Simulation summary

| Crystal | Case | Theory | Remark | Result |
|---|---|---|---|---|
| a-HfO2 with a surface OH coverage of 6.7 per nm² | reaction [C8H17S]* + Hf(NMe2)4 → NMe2* + [C8H17S]Hf(NMe2)3 (Hf(NMe2)4 = tetrakis(dimethylamido)hafnium) at a full inhibitor layer of 1-octanethiol (bound by OctSH + OH* → C8H17S* + H2O; 4.2 per nm²), less one molecule per cell,, 1.19 nm² cell, gas at 10 Pa | transition-state theory on optB88-vdW//r²SCAN+rVV10 | not checked against measurements; from a constrained structure, not a true saddle; one patch of a glass that a learned potential made; the products lie above the transition state; the separated products may be too high; with estimated vibrations | lg(r_net / s⁻¹) per site, competing pathways excluded, T = 150 °C -5.9; lg(r_net / s⁻¹) per site, competing pathways excluded, T = 250 °C -6.0; lg(r_net / s⁻¹) per site, competing pathways excluded, T = 350 °C -6.3 |
| amorphous WO3 with 4.1 OH per nm² (a model of tungsten's native oxide) | HfCl4 adsorbed on a full inhibitor layer of butylphosphonic acid (bound by BuPO3H2 + OH* → PC4H10O3* + H2O; 1.4 per nm²), less one molecule per cell,, 1.46 nm² cell | HSE06-D3(BJ)//r²SCAN+rVV10 | not checked against measurements; one patch of a glass that a learned potential made | adsorption energy of the intact molecule, negative when bound -1.27 eV |
| clean Cu(111) surface | reaction [C4H9S]* + TiBr4 → Br* + [C4H9S]TiBr3 at a full inhibitor layer of butanethiol (bound by BuSH → C4H9S* + ½ H2; 6.1 per nm²), 1.48 nm² cell, gas at 10 Pa | transition-state theory on r²SCAN+rVV10 | not checked against measurements; an inhibitor lifts off the surface, over an unknown barrier; from a constrained structure, not a true saddle; includes a rearrangement of the surface; the final products' energy is unknown; the top may be a constrained point on the way into the layer; with estimated vibrations | lg(r_net / s⁻¹) per site, competing pathways excluded, T = 250 °C -28.1; lg(r_net / s⁻¹) per site, competing pathways excluded, T = 400 °C -21.9; lg(r_net / s⁻¹) per site, competing pathways excluded, T = 550 °C -17.9 |
| amorphous InGaZnO4 with 6.9 OH per nm² | reaction [C6H6N]* + Ru(tmm)(CO)3 → [C6H6N]Ru(tmm)(CO)2* + CO (Ru(tmm)(CO)3 = tricarbonyl(trimethylenemethane)ruthenium) at a full inhibitor layer of aniline (bound by aniline + OH* → C6H6N* + H2O; 4.3 per nm²), 1.16 nm² cell, gas at 10 Pa | transition-state theory on optB88-vdW//r²SCAN+rVV10 | not checked against measurements; from a constrained structure, not a true saddle; one patch of a glass that a learned potential made; the slab has a lower form; with estimated vibrations | log10[k(250 °C)/s⁻¹] for the adsorbed precursor state reacting -24.4 |